Computed values

Task: estimate the DFT (PBE) result for Ca_La in rhombohedral Sr₂LaRuO₆ (R-3) (1 in 4) (remark: not the ground state).
Answer: theoretical gap between filled and empty levels 0.000 eV

Task: estimate the PBE+D3(BJ) result for Sb_S (site 5 of 5) in trigonal Hf₃S₅Se (P3m1) (1 in 20) (remark: doubtful: the moment doesn't fit the electron count, so bands are partly filled on this k-mesh).
Answer: theoretical gap between filled and empty levels 0.000 eV

Task: estimate the PBE0 result for neutral V_F in rhombohedral AgHF₂ (silver bifluoride) (R-3m) (52-atom cell).
Answer: theoretical gap between filled and empty levels 1.805 eV, net spin moment of the cell 1 μB and largest spin moment on one atom 0.132 μB

Task: estimate the PBE0 result for Sb_W in hexagonal ordered W₀.₅Mo₀.₅Se₂ (P-6m2) (1 in 4) (remark: doubtful: the step to a band edge, which was taken from another method's bands, may not hold here).
Answer: theoretical gap between filled and empty levels 0.000 eV

Task: estimate the WC result for Hg_Ga in beta-gallium(II) sulfide (P6₃/mmc) (25% Hg).
Answer: theoretical gap between filled and empty levels 0.000 eV

Q: What does PBE+D3 give for Ge_P (site 2 of 5) in monoclinic In₇N₂P₅ (Cm) (20% Ge)?
A: The theoretical gap between filled and empty levels is 0.000 eV.

Q: What does DFT (PBEsol) give for Ge_Ga (site 3 of 3) in monoclinic Ga₃Al₂As₄Sb (Cm) (1 in 9)?
A: The theoretical gap between filled and empty levels is 0.000 eV.

Task: estimate the DFT (PBE) result for Sb substituting for Si in hexagonal WSi2 (P6222) (5.56% Sb).
Answer: theoretical gap between filled and empty levels 0.000 eV

Task: estimate the DFT (PBE) result for Co_Os in B20 osmium monosilicide (6.25% Co).
Answer: theoretical gap between filled and empty levels 0.000 eV

Q: What does DFT (PBE) give for a neutral Al-on-In antisite (site 2 of 2) in In2Ga2AlAs5 (Cm) (30-atom cell)?
A: The theoretical gap between filled and empty levels is 0.000 eV.

Q: What does HSE03 give for Br_Se (next to 2 Hf and 1 Pt) in monoclinic HfPtS₂Se₂ (Pm) (1 in 8) (remark: doubtful: the step to a band edge, which was taken from another method's bands, may not hold here)?
A: The theoretical gap between filled and empty levels is 0.000 eV.

Q: What does DFT (PBE) give for P_Si (next to 4 Si) in rhombohedral ordered Sn₀.₂₅Si₀.₇₅ (R3m) (1 in 21) (remark: doubtful: the moment doesn't fit the electron count, so bands are partly filled on this k-mesh)?
A: The theoretical gap between filled and empty levels is 0.000 eV.